Simulation summary

LaNi₂Zn₃ in P6/mmm
functional: GGA-PBE
volume per atom: 16.6 Å³ per atom